Simulation summary

r2SCAN+rVV10 shifted to the HSE06 gap predicts that DyNa₃Te₆Tm₂ (C2/m) has a refractive index at 589 nm (perpendicular to the ab plane) of 2.70, a refractive index at 589 nm (along b) of 3.00 and a refractive index at 589 nm (along a) of 3.00.
r2SCAN gives AlMnPt₂ (P4/mmm) a volume of 14.5 Å³/atom.